At the LDA level, carbon (C) [Fmmm] (+1.5% shear strain between [010] and [001]) shows an E_strain of -0.028 meV/atom and a τ of -0.065 GPa.
At the PBE level, YbNi2SiGe [I4mm] (+2.25% shear strain between [100] and [001]) shows an E_strain of 1.278 meV/atom and a τ of 1.159 GPa.
At the SevenNet-0 (machine-learned potential) level, MnFe2Ni9 [P-3m1] (+1.5% biaxial strain in the (0001) plane) shows an E_strain of 4.704 meV/atom and a mean biaxial stress (tension positive) of 4.348 GPa.
According to PBE, Sn3SeTe2 [P-3m1] (+2.4% biaxial strain in the (0001) plane) has an E_strain of 7.020 meV/atom and a mean biaxial stress (tension positive) of 1.473 GPa.
According to PBE+D3(BJ), MnReS4 [P-1] (-2.25% uniaxial strain along [001], other dimensions held) has an E_strain of 6.809 meV/atom and a longitudinal stress in uniaxial tension (+) or compression (−) of -5.525 GPa.
At the LDA level, I-gold(I) bromide (+1% biaxial strain in the (110) plane) (remark: doubtful: it relaxed to a cell whose proportions differ from the given one's by over 8%) shows an E_strain of 0.413 meV/atom and a mean biaxial stress (tension positive) of 0.270 GPa.
At the EAM (force field) level, MoCoAl10 [R-3] (-0.5% uniaxial strain along [1-100]) (remark: doubtful: it relaxed to a cell whose proportions differ from the given one's by over 8%) shows an E_strain of 0.127 meV/atom and a longitudinal stress in uniaxial tension (+) or compression (−) of -0.512 GPa.
At the PBE+D3(BJ) level, BiSb3Se6 [R3m] (-4.5% biaxial strain in the (0001) plane) shows an E_strain of 33.27 meV/atom and a mean biaxial stress (tension positive) of -4.597 GPa.
According to PET-OMat-S (machine-learned potential), Sr6Ru2ZnO12 [C2/m] (+2.25% biaxial strain in the (001) plane) has an E_strain of 6.221 meV/atom and a mean biaxial stress (tension positive) of 3.008 GPa.
At the PET-MAD-S 1.6 (machine-learned potential) level, In2Ga2As3Sb [Pm] (+3% biaxial strain in the (001) plane, other dimensions held) shows an E_strain of 18.17 meV/atom and a mean biaxial stress (tension positive) of 3.398 GPa.
At the PET-OMat-S (machine-learned potential) level, HfTi3Si4 [Pm] (+3% uniaxial strain along [010]) shows an E_strain of 7.754 meV/atom and a longitudinal stress in uniaxial tension (+) or compression (−) of 5.242 GPa.
According to GFN1-xTB (tight binding), Ru3IrO8 [C2/m] (-1.5% biaxial strain in the (001) plane) has an E_strain of 3.771 meV/atom and a mean biaxial stress (tension positive) of -3.667 GPa.
According to PBE, In3Na5O4 [Pmm2] (+0.5% uniaxial strain along [010]) has an E_strain of 0.022 meV/atom and a longitudinal stress in uniaxial tension (+) or compression (−) of 0.162 GPa.
At the PET-MAD-S 1.6 (machine-learned potential) level, kappa-carbide Co3AlC (+4.5% shear strain between [110] and [001]) shows an E_strain of 6.473 meV/atom and a τ of 4.687 GPa.
According to MACE-MPA-0 (machine-learned potential), HfWTe8 [P422] (-1.5% biaxial strain in the (001) plane) has an E_strain of 4.305 meV/atom and a mean biaxial stress (tension positive) of -1.582 GPa.
At the LDA level, ZrSiS [P4/nmm] (-1% biaxial strain in the (001) plane) shows an E_strain of 3.539 meV/atom and a mean biaxial stress (tension positive) of -3.301 GPa.
According to RPBE, beta-silicon nitride (-2.4% biaxial strain in the (0001) plane) (remark: doubtful: it includes the strain energy of another functional's geometry) has an E_strain of 37.17 meV/atom.
According to PET-OMat-S (machine-learned potential), Ce3In [Pm-3m] (+1.5% biaxial strain in the (110) plane, other dimensions held) has an E_strain of 4.218 meV/atom and a mean biaxial stress (tension positive) of 1.532 GPa.
At the PET-MAD-S 1.6 (machine-learned potential) level, PbSi4C5 [R3m] (+2.4% biaxial strain in the (0001) plane) shows an E_strain of 19.06 meV/atom and a mean biaxial stress (tension positive) of 10.37 GPa.
According to PET-OMAD-S (machine-learned potential), bismuth trifluoride (BiF3) [Pnma] (-1.5% biaxial strain in the (001) plane) has an E_strain of 2.263 meV/atom and a mean biaxial stress (tension positive) of -1.735 GPa.
At the rVV10 level, WMoTe4 [Pmma] (-1% uniaxial strain along [001]) shows an E_strain of 0.917 meV/atom and a longitudinal stress in uniaxial tension (+) or compression (−) of -1.107 GPa.
According to PBE, a freestanding sheet of InGaSSe (+1.2% uniaxial strain in its plane, at right angles to a shortest lattice vector) has an E_strain of 0.537 meV/atom and a uniaxial stress (tension positive) of 0.601 N/m.
According to SevenNet-0+D3(BJ) (machine-learned potential), In2AlN3 [P3m1] (+2% biaxial strain in the (10-10) plane) has an E_strain of 8.573 meV/atom and a mean biaxial stress (tension positive) of 4.874 GPa.
According to PET-OMAD-S (machine-learned potential), ScInAlN3 [Cm] (-3.6% biaxial strain in the (001) plane, other dimensions held) has an E_strain of 42.43 meV/atom and a mean biaxial stress (tension positive) of -15.43 GPa.
According to CHGNet 0.3.0 (machine-learned potential), LaCrGe3 [P63/mmc] (-2% biaxial strain in the (0001) plane) has an E_strain of 5.324 meV/atom and a mean biaxial stress (tension positive) of -2.192 GPa.
At the PET-MAD-S 1.6 (machine-learned potential) level, Pb4TeSe3 [Pm-3m] (-3.6% uniaxial strain along [111], other dimensions held) shows an E_strain of 7.745 meV/atom and a longitudinal stress in uniaxial tension (+) or compression (−) of -2.243 GPa.
At the EAM (force field) level, D023 zirconium trialuminide (+4.5% biaxial strain in the (001) plane, other dimensions held) shows an E_strain of 23.84 meV/atom and a mean biaxial stress (tension positive) of 3.367 GPa.
At the MACE-MPA-0 (machine-learned potential) level, RbKLa2Te4 [C2/m] (+1.5% uniaxial strain along [001]) shows an E_strain of 1.270 meV/atom and a longitudinal stress in uniaxial tension (+) or compression (−) of 0.666 GPa.
At the PET-OMat-S (machine-learned potential) level, AlInPAs [R3m] (+1.6% biaxial strain in the (11-20) plane, other dimensions held) shows an E_strain of 5.938 meV/atom and a mean biaxial stress (tension positive) of 2.285 GPa.
At the MACE-MPA-0 (machine-learned potential) level, In2AlAs3 [I-4m2] (-1% uniaxial strain along [110]) shows an E_strain of 0.328 meV/atom and a longitudinal stress in uniaxial tension (+) or compression (−) of -0.370 GPa.
At the WC level, Al2PAs [R3m] (-1.2% biaxial strain in the (0001) plane) shows an E_strain of 3.485 meV/atom and a mean biaxial stress (tension positive) of -2.145 GPa.
At the CHGNet 0.3.0 (machine-learned potential) level, CdZn3Te4 [P3m1] (+2.4% biaxial strain in the (0001) plane, other dimensions held) shows an E_strain of 7.672 meV/atom and a mean biaxial stress (tension positive) of 1.648 GPa.